At the r2SCAN50 level, V$_{\mathrm{Ba}}$[0] in Ba$_{2}$CaMoO$_{6}$ [C2/m] (supercell size: 30 atoms) shows a net spin moment of the cell of 2 μB.
According to r2SCAN+rVV10, As$_{\mathrm{S}}$ in ordered Na$_{0.5}$Li$_{0.5}$HS [C2] (1-in-8 replacement) has a net spin moment of the cell of 1 μB.
According to PBEsol, As$_{\mathrm{Se}}$ (site 4 of 6) in MgCd$_{3}$Zn$_{2}$Se$_{6}$ [Cm] (1-in-18 replacement) (remark: doubtful: the moment doesn't fit the electron count, so bands are partly filled on this k-mesh) has a net spin moment of the cell of 0.505 μB and a largest spin moment on one atom of 0.108 μB.
According to SCAN+rVV10, Ga$_{\mathrm{Nb}}$ in InNbO$_{4}$ (indium orthoniobate) [P2/c] (1-in-4 replacement) has a net spin moment of the cell of 2 μB and a largest spin moment on one atom of 0.694 μB.
According to r2SCAN+D3(BJ), In substituting for Sn in Sr2SnO4 [Pbam] (1 in 4) has a net spin moment of the cell of 1 μB and a largest spin moment on one atom of 0.161 μB.
At the WC level, Ba$_{\mathrm{Rb}}$ in RbTlS [R3m] (1-in-12 replacement) shows a net spin moment of the cell of 1 μB and a largest spin moment on one atom of 0.214 μB.
According to TASK, Mg$_{\mathrm{Cl}}$[0] (next to 2 Mg and 1 Mn) in a sheet of Mg$_{2}$MnCl$_{6}$ (supercell size: 27 atoms) has a net spin moment of the cell of 16 μB and a largest spin moment on one atom of 4.679 μB.
According to BEEF-vdW, Ni$_{\mathrm{V}}$ (4-fold site) in beta-divanadium pentoxide (1-in-8 replacement) (remark: doubtful: it relaxed to a cell whose proportions differ from the given one's by over 8%) has a net spin moment of the cell of 1 μB and a largest spin moment on one atom of 0.518 μB.
At the r2SCAN+rVV10 level, Na$_{\mathrm{Mo}}$ (site 2 of 2) in α-nickel(II) molybdate (1-in-4 replacement) shows a net spin moment of the cell of 7 μB and a largest spin moment on one atom of 1.651 μB.
According to r2SCAN, Al$_{\mathrm{V}}$ in kagome-staircase nickel orthovanadate (1-in-4 replacement) has a net spin moment of the cell of 10 μB and a largest spin moment on one atom of 1.619 μB.
At the LDA level, Cu$_{\mathrm{Zn}}$ in Mg$_{2}$SnZnO$_{4}$ [Pmm2] (1-in-4 replacement) (remark: doubtful) shows a net spin moment of the cell of 0.437 μB and a largest spin moment on one atom of 0.196 μB.
According to PBEsol, Cl$_{\mathrm{O}}$ (site 2 of 2) in YScCu$_{2}$O$_{4}$ [P$\bar{3}$m1] (1-in-16 replacement) has a net spin moment of the cell of 1 μB and a largest spin moment on one atom of 0.139 μB.
At the LDA level, V$_{\mathrm{Al}}$[0] in NaTl$_{2}$AlF$_{6}$ [Fm$\bar{3}$m] (supercell size: 40 atoms) shows a net spin moment of the cell of 1 μB and a largest spin moment on one atom of 0.473 μB.
According to PBEsol, Mn$_{\mathrm{Ir}}$ in IrCo$_{6}$ [P$\bar{6}$m2] (doped with 16.7% manganese) (remark: doubtful: differences from other cells or methods may come from unequal k-meshes, smearings or other settings) has a net spin moment of the cell of 54.37 μB.
According to r2SCAN, N$_{\mathrm{Zn}}$[0] (4-fold site) in ordered ZnGe$_{0.5}$Si$_{0.5}$N$_{2}$ [Pm] (supercell size: 32 atoms) has a net spin moment of the cell of 1 μB and a largest spin moment on one atom of 0.414 μB.
According to HLE17, Ge substituting for W in 2H-WTe2 [P63/mmc] (1 in 8) (remark: doubtful) has a net spin moment of the cell of 0.222 μB and a largest spin moment on one atom of 0.027 μB.